Simulation summary

Task: estimate the PBEsol result for a neutral Ga vacancy (site 1 of 4) in Ga2AlN2P in P3m1 (36-atom cell).
Answer: N(E) within ~0.4 eV of E$_F$ 0.087 states/eV per atom